Within DFT (r2SCAN), La2MgIr4Ge3 [No. 115] is found to have a shear modulus of 43.4 GPa, a Young's modulus of 118 GPa, a Poisson ratio of 0.37, a density of 11.3 g/cm³, a hydrostatic bulk modulus of 147 GPa and a universal anisotropy index of 0.41.
Within r²SCAN+rVV10, SnP2Se6 [No. 146] is found to have a shear modulus of 15.4 GPa, a Young's modulus of 37.3 GPa, a Poisson ratio of 0.21, a density of 4.64 g/cm³, a hydrostatic bulk modulus of 19.2 GPa and a universal anisotropy index of 2.7.
Within r²SCAN+U, BiCrHfO6 [No. 102] is found to have a shear modulus of 92.8 GPa, a Young's modulus of 240 GPa, a Poisson ratio of 0.29, a density of 8.17 g/cm³, a hydrostatic bulk modulus of 192 GPa and a universal anisotropy index of 1.7.
Within r²SCAN+rVV10, MgGeS3 [No. 14] is found to have a shear modulus of 12.3 GPa, a Young's modulus of 30.4 GPa, a Poisson ratio of 0.24, a density of 2.64 g/cm³, a hydrostatic bulk modulus of 15.1 GPa and a universal anisotropy index of 4.4.
Within DFT (r2SCAN), apatite-type Ba5V3O12Cl is found to have a shear modulus of 29.5 GPa, a Young's modulus of 76.1 GPa, a Poisson ratio of 0.29, a density of 4.71 g/cm³, a hydrostatic bulk modulus of 60.3 GPa and a universal anisotropy index of 0.07.
CoPd3Al6 [P3m1] was studied in DFT (r2SCAN), where its shear modulus equals 74.2 GPa, its Young's modulus equals 190 GPa, its Poisson ratio equals 0.28, its density equals 5.88 g/cm³, its hydrostatic bulk modulus equals 143 GPa and its universal anisotropy index equals 0.09.
Chevrel-phase Mo3Te4 was studied in DFT (r2SCAN), where its shear modulus equals 14.2 GPa, its Young's modulus equals 37.7 GPa, its Poisson ratio equals 0.33, its density equals 7.17 g/cm³, its hydrostatic bulk modulus equals 36.6 GPa and its universal anisotropy index equals 13.
Ba2SrMg2In2 [No. 166] was studied in DFT (r2SCAN), where its shear modulus equals 15.6 GPa, its Young's modulus equals 35.1 GPa, its Poisson ratio equals 0.12, its density equals 4.32 g/cm³, its hydrostatic bulk modulus equals 11.6 GPa and its universal anisotropy index equals 2.4.
Within DFT (r2SCAN), Ag3GeF7 [Cm] is found to have a shear modulus of 8.1 GPa, a Young's modulus of 22.8 GPa, a Poisson ratio of 0.42, a density of 5.73 g/cm³, a hydrostatic bulk modulus of 40.9 GPa and a universal anisotropy index of 5.6.
Within DFT (r2SCAN), CaNi4Zn [No. 187] is found to have a shear modulus of 62.6 GPa, a Young's modulus of 161 GPa, a Poisson ratio of 0.29, a density of 6.79 g/cm³, a hydrostatic bulk modulus of 123 GPa and a universal anisotropy index of 0.10.
Within DFT (r2SCAN), LuAl3C3 [No. 194] is found to have a shear modulus of 152 GPa, a Young's modulus of 353 GPa, a Poisson ratio of 0.16, a density of 5.73 g/cm³, a hydrostatic bulk modulus of 172 GPa and a universal anisotropy index of 0.03.
LuCu2O4 [I41/a] was studied in DFT (r2SCAN), where its shear modulus equals 75.9 GPa, its Young's modulus equals 200 GPa, its Poisson ratio equals 0.32, its density equals 8.26 g/cm³, its hydrostatic bulk modulus equals 180 GPa and its universal anisotropy index equals 0.75.
Within r²SCAN+rVV10, Ge4Se3S [P-1] is found to have a shear modulus of 20.9 GPa, a Young's modulus of 50.6 GPa, a Poisson ratio of 0.21, a density of 5.04 g/cm³, a hydrostatic bulk modulus of 25.8 GPa and a universal anisotropy index of 1.6.
Within DFT (r2SCAN), LuPd2Si [No. 62] is found to have a shear modulus of 57.9 GPa, a Young's modulus of 153 GPa, a Poisson ratio of 0.32, a density of 10.2 g/cm³, a hydrostatic bulk modulus of 144 GPa and a universal anisotropy index of 0.17.
Hf3NbZn8 [No. 160] was studied in DFT (r2SCAN), where its shear modulus equals 74.7 GPa, its Young's modulus equals 188 GPa, its Poisson ratio equals 0.26, its density equals 10.1 g/cm³, its hydrostatic bulk modulus equals 129 GPa and its universal anisotropy index equals 0.01.
V2MoGe6 [No. 21] was studied in DFT (r2SCAN), where its shear modulus equals 117 GPa, its Young's modulus equals 277 GPa, its Poisson ratio equals 0.18, its density equals 7.94 g/cm³, its hydrostatic bulk modulus equals 145 GPa and its universal anisotropy index equals 0.04.
BaVO3 [C2221] was studied in r²SCAN+U, where its shear modulus equals 80.6 GPa, its Young's modulus equals 198 GPa, its Poisson ratio equals 0.23, its density equals 6.08 g/cm³, its hydrostatic bulk modulus equals 122 GPa and its universal anisotropy index equals 0.13.
Rh4InBi12 [No. 204] was studied in r²SCAN+rVV10, where its shear modulus equals 37.4 GPa, its Young's modulus equals 97.6 GPa, its Poisson ratio equals 0.30, its density equals 11 g/cm³, its hydrostatic bulk modulus equals 82.7 GPa and its universal anisotropy index equals 0.52.
CaTaVIr2 [No. 119] was studied in DFT (r2SCAN), where its shear modulus equals 53.6 GPa, its Young's modulus equals 145 GPa, its Poisson ratio equals 0.35, its density equals 11.2 g/cm³, its hydrostatic bulk modulus equals 160 GPa and its universal anisotropy index equals 0.05.
Within DFT (r2SCAN), PrRh3C [Pm-3m] is found to have a shear modulus of 67.9 GPa, a Young's modulus of 183 GPa, a Poisson ratio of 0.35, a density of 10.2 g/cm³, a hydrostatic bulk modulus of 199 GPa and a universal anisotropy index of 0.01.
Ca2Pt2Bi [No. 15] was studied in DFT (r2SCAN), where its shear modulus equals 27.1 GPa, its Young's modulus equals 72.5 GPa, its Poisson ratio equals 0.34, its density equals 9.74 g/cm³, its hydrostatic bulk modulus equals 73.7 GPa and its universal anisotropy index equals 0.25.
V5NiRu6 [No. 71] was studied in DFT (r2SCAN), where its shear modulus equals 89.6 GPa, its Young's modulus equals 240 GPa, its Poisson ratio equals 0.34, its density equals 9.67 g/cm³, its hydrostatic bulk modulus equals 252 GPa and its universal anisotropy index equals 0.69.
Within DFT (r2SCAN), Y2NbMnSi2 [P-4m2] is found to have a shear modulus of 56.1 GPa, a Young's modulus of 141 GPa, a Poisson ratio of 0.25, a density of 5.27 g/cm³, a hydrostatic bulk modulus of 94.4 GPa and a universal anisotropy index of 0.51.
Ti4SiC2 [No. 63] was studied in DFT (r2SCAN), where its shear modulus equals 123 GPa, its Young's modulus equals 303 GPa, its Poisson ratio equals 0.23, its density equals 4.55 g/cm³, its hydrostatic bulk modulus equals 189 GPa and its universal anisotropy index equals 0.36.
C10H5Cl2NO2 [P-1] was studied in r²SCAN+rVV10, where its shear modulus equals 6.4 GPa, its Young's modulus equals 16.7 GPa, its Poisson ratio equals 0.30, its density equals 1.82 g/cm³, its hydrostatic bulk modulus equals 12.7 GPa and its universal anisotropy index equals 3.0.
full-Heusler ScPd2Pb was studied in DFT (r2SCAN), where its shear modulus equals 27.4 GPa, its Young's modulus equals 76.6 GPa, its Poisson ratio equals 0.40, its density equals 10.6 g/cm³, its hydrostatic bulk modulus equals 122 GPa and its universal anisotropy index equals 3.8.
Within DFT (r2SCAN), Er5Ni2Te2 [No. 63] is found to have a shear modulus of 31.8 GPa, a Young's modulus of 81.9 GPa, a Poisson ratio of 0.29, a density of 9.27 g/cm³, a hydrostatic bulk modulus of 64.4 GPa and a universal anisotropy index of 0.24.
Within DFT (r2SCAN), HfAgGe [No. 139] is found to have a shear modulus of 63.3 GPa, a Young's modulus of 163 GPa, a Poisson ratio of 0.29, a density of 11 g/cm³, a hydrostatic bulk modulus of 129 GPa and a universal anisotropy index of 0.93.
Sr2Ca6Au [No. 225] was studied in DFT (r2SCAN), where its shear modulus equals 7.5 GPa, its Young's modulus equals 19.8 GPa, its Poisson ratio equals 0.31, its density equals 2.64 g/cm³, its hydrostatic bulk modulus equals 17.5 GPa and its universal anisotropy index equals 2.4.
Within DFT (r2SCAN), SrPd3Ag2 [No. 191] is found to have a shear modulus of 43.5 GPa, a Young's modulus of 114 GPa, a Poisson ratio of 0.31, a density of 8.79 g/cm³, a hydrostatic bulk modulus of 98.9 GPa and a universal anisotropy index of 0.16.
RePCl9 [No. 2] was studied in r²SCAN+rVV10, where its shear modulus equals 8.0 GPa, its Young's modulus equals 20.2 GPa, its Poisson ratio equals 0.27, its density equals 3.27 g/cm³, its hydrostatic bulk modulus equals 14.5 GPa and its universal anisotropy index equals 0.60.
Au4GaGe [No. 10] was studied in DFT (r2SCAN), where its shear modulus equals 17.7 GPa, its Young's modulus equals 50.1 GPa, its Poisson ratio equals 0.42, its density equals 14.3 g/cm³, its hydrostatic bulk modulus equals 88.4 GPa and its universal anisotropy index equals 2.7.